## P (C2/m, monoclinic), (100) surface
r2SCAN+rVV10 results
surface energy: 0.13 J/m2